formula; case; functional; remark; result
the aqueous equilibrium [Ru(NH3)(H2O)5]³⁺ ⇌ [Ru(NH3)(OH)(H2O)4]²⁺ + H⁺; -; PBE0-D3(BJ)/SMD//B3LYP-D4 with no outer waters and a literature proton hydration energy; "the same calculation in ωB97M-V/SMD missed its lab check; the method's mean absolute error on like measurements is 4.1 log units"; acid ionization constant (pK_a) at 25 °C -4.5
the aqueous equilibrium [Ce(HO2)(H2O)7]³⁺ ⇌ [Ce(O2)(H2O)6]²⁺ + H2O + H⁺; ligand, in any protonation state: peroxide; ωB97M-V/SMD//B3LYP-D4 with no outer waters and a literature proton hydration energy; "this method missed its lab check; the method's mean absolute error on like measurements is 4.1 log units; a structure keeps a stray imaginary mode"; "acid ionization constant (pK_a) at 25 °C -7.5; standard free energy of reaction (ΔG°_r, 25 °C) -42.9 kJ mol⁻¹"
aqueous-phase deprotonation step [SnCl2(OH)2(H2O)2] → [SnCl2(OH)3(H2O)]⁻ + H⁺; -; ωB97M-V/SMD//B3LYP-D4 with 12 explicit outer waters plus a DLPNO-CCSD(T) correction found without them; "the same calculation in ωB97M-V/SMD missed its lab check; the method's mean absolute error on like measurements is 1.9 log units"; acid ionization constant (pK_a) at 25 °C 2.6
reaction [AlCl2(H2O)4]⁺(aq) ⇌ [AlCl2(OH)(H2O)3](aq) + H⁺(aq); -; ωB97M-V/SMD//B3LYP-D4 with no outer waters and a literature proton hydration energy; "this method missed its lab check; the method's mean absolute error on like measurements is 4.1 log units; a structure keeps a stray imaginary mode"; "acid ionization constant (pK_a) at 25 °C 0.8; standard free energy of reaction (ΔG°_r, 25 °C) 4.8 kJ mol⁻¹"
the aqueous equilibrium [Ga(C2H7NO)(H2O)4]³⁺ ⇌ [Ga(C2H7NO)(OH)(H2O)3]²⁺ + H⁺; ligand, in any protonation state: ethanolamine; PBE0-D3(BJ)/SMD//B3LYP-D4 with 12 explicit outer waters; "the same calculation in ωB97M-V/SMD missed its lab check; the method's mean absolute error on like measurements is 2.2 log units"; acid ionization constant (pK_a) at 25 °C 1.5
aqueous-phase deprotonation step [Fe(C6H5O7)(H2O)3] → [Fe(C6H5O7)(OH)(H2O)2]⁻ + H⁺; ligand, in any protonation state: citrate; LC-ωPBE-D3(BJ)/SMD//B3LYP-D4 with no outer waters and a literature proton hydration energy; "the same calculation in ωB97M-V/SMD missed its lab check; the method's mean absolute error on like measurements is 4.1 log units"; acid ionization constant (pK_a) at 25 °C 5.1
the aqueous equilibrium [Zn(C6H5O7)(H2O)3]⁻ ⇌ [Zn(C6H5O7)(OH)(H2O)]²⁻ + H2O + H⁺; ligand, in any protonation state: citrate; ωB97M-V/C-PCM//B3LYP-D4 with no outer waters and a literature proton hydration energy; the same calculation in ωB97M-V/SMD missed its lab check; acid ionization constant (pK_a) at 25 °C 9.5
acid dissociation equilibrium H3NSO3 ⇌ H⁺ + H2NSO3⁻ in aqueous solution; ligand, in any protonation state: sulfamate; ωB97M-V/SMD//B3LYP-D4 with no outer waters and a literature proton hydration energy; "this method missed its lab check; the method's mean absolute error on like measurements is 3.0 log units"; "acid ionization constant (pK_a) at 25 °C -1.9; standard free energy of reaction (ΔG°_r, 25 °C) -10.7 kJ mol⁻¹"
the aqueous equilibrium [Pb(HO2)(H2O)5]⁺ ⇌ [Pb(HO2)(OH)(H2O)2] + 2 H2O + H⁺; ligand, in any protonation state: peroxide; r²SCAN-D4/SMD//B3LYP-D4 with 12 explicit outer waters; "the same calculation in ωB97M-V/SMD missed its lab check; the method's mean absolute error on like measurements is 2.6 log units"; acid ionization constant (pK_a) at 25 °C 5.8
reaction C4H8NO4⁺(aq) ⇌ C4H7NO4(aq) + H⁺(aq); ligand, in any protonation state: L-aspartate; PBE0-D3(BJ)/SMD//B3LYP-D4 with no outer waters and a literature proton hydration energy; "the same calculation in ωB97M-V/SMD missed its lab check; the method's mean absolute error on like measurements is 3.8 log units"; acid ionization constant (pK_a) at 25 °C 0.3
formation of [WO(OH)5]²⁻(aq) and H⁺(aq) from [WO(OH)4(H2O)]⁻(aq); -; ωB97M-V/SMD//B3LYP-D4 with 12 explicit outer waters; "this method missed its lab check; the method's mean absolute error on like measurements is 1.6 log units"; "acid ionization constant (pK_a) at 25 °C 10.9; standard free energy of reaction (ΔG°_r, 25 °C) 62.1 kJ mol⁻¹"
reaction [Ga(C6H4O2)(H2O)4]⁺(aq) ⇌ [Ga(C6H4O2)(OH)(H2O)3](aq) + H⁺(aq); ligand, in any protonation state: catecholate; ωB97M-V/SMD//B3LYP-D4 with no outer waters and a literature proton hydration energy; "this method missed its lab check; the method's mean absolute error on like measurements is 4.1 log units"; "acid ionization constant (pK_a) at 25 °C 0.2; standard free energy of reaction (ΔG°_r, 25 °C) 1.0 kJ mol⁻¹"
aqueous-phase deprotonation step [MoO2Cl2(H2O)2] → [MoO2Cl2(OH)(H2O)]⁻ + H⁺; -; r²SCAN-D4/SMD//B3LYP-D4 with no outer waters and a literature proton hydration energy; "the same calculation in ωB97M-V/SMD missed its lab check; the method's mean absolute error on like measurements is 4.0 log units"; acid ionization constant (pK_a) at 25 °C -0.8
ionization equilibrium [Hf(OH)3(H2O)4]⁺ ⇌ H⁺ + [Hf(OH)4(H2O)2] + H2O in aqueous media; -; DLPNO-CCSD(T)/CBS//B3LYP-D4 plus ωB97M-V/SMD solvation with no outer waters and a literature proton hydration energy; "the same calculation in ωB97M-V/SMD missed its lab check; the method's mean absolute error on like measurements is 4.4 log units"; acid ionization constant (pK_a) at 25 °C 1.0
reaction C10H9N2⁺(aq) ⇌ C10H8N2(aq) + H⁺(aq); ligand, in any protonation state: 2,2′-bipyridine; PBE0-D3(BJ)/SMD//B3LYP-D4 with no outer waters and a literature proton hydration energy; "the same calculation in ωB97M-V/SMD missed its lab check; the method's mean absolute error on like measurements is 3.8 log units"; acid ionization constant (pK_a) at 25 °C 8.0
aqueous-phase deprotonation step [Sb(C2H3O2)(OH)2(H2O)] → [Sb(C2H3O2)(OH)3]⁻ + H⁺; ligand, in any protonation state: acetate; r²SCAN-D4/SMD//B3LYP-D4 with 12 explicit outer waters; "the same calculation in ωB97M-V/SMD missed its lab check; the method's mean absolute error on like measurements is 2.6 log units"; acid ionization constant (pK_a) at 25 °C 4.5
acid dissociation equilibrium C2H5NO2 ⇌ H⁺ + C2H4NO2⁻ in aqueous solution; ligand, in any protonation state: acetohydroxamate; ωB97M-V/SMD//B3LYP-D4 with 12 explicit outer waters; the method's mean absolute error on like measurements is 1.1 log units; "acid ionization constant (pK_a) at 25 °C 7.6; standard free energy of reaction (ΔG°_r, 25 °C) 43.1 kJ mol⁻¹"
acid ionization of [Ti(H2O)6]³⁺ in water to H⁺ and the conjugate base [Ti(OH)(H2O)5]²⁺; -; PBE0-D3(BJ)/SMD//B3LYP-D4 with 12 explicit outer waters; "the same calculation in ωB97M-V/SMD missed its lab check; the method's mean absolute error on like measurements is 2.2 log units"; acid ionization constant (pK_a) at 25 °C 0.3
aqueous equilibrium [La(NH3)(H2O)7]³⁺ + H2O ⇌ [La(NH3)(OH)(H2O)7]²⁺ + H⁺; -; ωB97M-V/C-PCM//B3LYP-D4 with no outer waters and a literature proton hydration energy; the same calculation in ωB97M-V/SMD missed its lab check; acid ionization constant (pK_a) at 25 °C 3.8
formation of [CrF4(OH)(H2O)]²⁻(aq) and H⁺(aq) from [CrF4(H2O)2]⁻(aq); -; r²SCAN-D4/SMD//B3LYP-D4 with 12 explicit outer waters; "the same calculation in ωB97M-V/SMD missed its lab check; the method's mean absolute error on like measurements is 2.6 log units"; acid ionization constant (pK_a) at 25 °C 8.1
aqueous-phase deprotonation step [AgCl(H2O)2] → [AgCl(OH)]⁻ + H2O + H⁺; -; DLPNO-CCSD(T)/CBS//B3LYP-D4 plus ωB97M-V/SMD solvation with no outer waters and a literature proton hydration energy; "the same calculation in ωB97M-V/SMD missed its lab check; the method's mean absolute error on like measurements is 4.4 log units"; acid ionization constant (pK_a) at 25 °C 11.4
loss of H⁺ from [Ce(HO2)(H2O)6]²⁺ to form [Ce(HO2)(OH)(H2O)5]⁺ in aqueous solution; ligand, in any protonation state: peroxide; PBE0-D3(BJ)/SMD//B3LYP-D4 with 12 explicit outer waters; "the same calculation in ωB97M-V/SMD missed its lab check; the method's mean absolute error on like measurements is 2.2 log units"; acid ionization constant (pK_a) at 25 °C 5.9
the aqueous equilibrium [MoCl(H2O)5]²⁺ ⇌ [MoCl(OH)(H2O)4]⁺ + H⁺; -; ωB97M-V/SMD//B3LYP-D4 with no outer waters and a literature proton hydration energy; "this method missed its lab check; the method's mean absolute error on like measurements is 4.1 log units"; "acid ionization constant (pK_a) at 25 °C -1.0; standard free energy of reaction (ΔG°_r, 25 °C) -5.9 kJ mol⁻¹"
aqueous-phase deprotonation step [GeF3(OH)(H2O)2] → [GeF3(OH)2]⁻ + H2O + H⁺; -; LC-ωPBE-D3(BJ)/SMD//B3LYP-D4 with no outer waters and a literature proton hydration energy; "the same calculation in ωB97M-V/SMD missed its lab check; the method's mean absolute error on like measurements is 4.1 log units"; acid ionization constant (pK_a) at 25 °C -4.1
the aqueous equilibrium [Ru(OH)4(H2O)2] ⇌ [Ru(OH)5(H2O)]⁻ + H⁺; -; ωB97M-V/SMD//B3LYP-D4 with 12 explicit outer waters; "this method missed its lab check; the method's mean absolute error on like measurements is 1.6 log units"; "acid ionization constant (pK_a) at 25 °C 7.8; standard free energy of reaction (ΔG°_r, 25 °C) 44.7 kJ mol⁻¹"
aqueous-phase deprotonation step [Sb(C2H4NO2)(OH)2(H2O)] → [Sb(C2H4NO2)(OH)3]⁻ + H⁺; ligand, in any protonation state: glycinate; ωB97M-V/C-PCM//B3LYP-D4 with no outer waters and a literature proton hydration energy; the same calculation in ωB97M-V/SMD missed its lab check; acid ionization constant (pK_a) at 25 °C 9.8
loss of H⁺ from [Ni(NH3)2(H2O)4]²⁺ to form [Ni(NH3)2(OH)(H2O)3]⁺ in aqueous solution; -; ωB97M-V/C-PCM//B3LYP-D4 with no outer waters and a literature proton hydration energy; the same calculation in ωB97M-V/SMD missed its lab check; acid ionization constant (pK_a) at 25 °C 10.6
aqueous equilibrium [Cd(OH)3(H2O)2]⁻ ⇌ [Cd(OH)4]²⁻ + H2O + H⁺; -; ωB97M-V/SMD//B3LYP-D4 with 12 explicit outer waters; "this method missed its lab check; the method's mean absolute error on like measurements is 1.6 log units"; "acid ionization constant (pK_a) at 25 °C 14.1; standard free energy of reaction (ΔG°_r, 25 °C) 80.5 kJ mol⁻¹"
uptake of one H2O molecule by [OsO4](aq) yielding [OsO4(OH)]⁻(aq) plus H⁺(aq); -; DLPNO-CCSD(T)/CBS//B3LYP-D4 plus ωB97M-V/SMD solvation with no outer waters and a literature proton hydration energy; "the same calculation in ωB97M-V/SMD missed its lab check; the method's mean absolute error on like measurements is 4.4 log units"; acid ionization constant (pK_a) at 25 °C 19.4
reaction C6H6N3⁺(aq) ⇌ C6H5N3(aq) + H⁺(aq); ligand, in any protonation state: benzotriazole; ωB97M-V/SMD//B3LYP-D4 with no outer waters and a literature proton hydration energy; "this method missed its lab check; the method's mean absolute error on like measurements is 3.0 log units"; "acid ionization constant (pK_a) at 25 °C -3.9; standard free energy of reaction (ΔG°_r, 25 °C) -22.5 kJ mol⁻¹"
formation of [Cu(OH)4]²⁻(aq) and H⁺(aq) from [Cu(OH)3(H2O)]⁻(aq); -; ωB97M-V/C-PCM//B3LYP-D4 with no outer waters and a literature proton hydration energy; the same calculation in ωB97M-V/SMD missed its lab check; acid ionization constant (pK_a) at 25 °C 19.6
formation of [Ta(O2)2(OH)3]²⁻(aq) and H⁺(aq) from [Ta(O2)2(OH)2(H2O)]⁻(aq); ligand, in any protonation state: peroxide; DLPNO-CCSD(T)/CBS//B3LYP-D4 plus ωB97M-V/SMD solvation with no outer waters and a literature proton hydration energy; "the same calculation in ωB97M-V/SMD missed its lab check; the method's mean absolute error on like measurements is 4.4 log units"; acid ionization constant (pK_a) at 25 °C 10.5